| compound | space group | case | expt. | method | result |
|---|---|---|---|---|---|
| CuAu-ordered In0.5Ga0.5Sb | - | -1% biaxial strain in the (001) plane | unstrained In0.5Ga0.5Sb (alloy, F-43m): band gap = 0.34 eV | PBE+D3(BJ) | calculated band gap 0.00 eV |
| TiGeO4 | Cmmm | -1% biaxial strain in the (100) plane | - | PW91 | calculated smallest direct gap 1.256 eV |
| Ba3TiO5 | I4/mcm | +0.5% biaxial strain in the (110) plane | - | PET-OMAD-S+D3(BJ) (machine-learned potential) | volume 16.8 Å³ per atom |
| In2Ga5P7 | R3m | +4.5% uniaxial strain along [1-100] | - | GFN1-xTB (tight binding) | volume 23.8 Å³ per atom |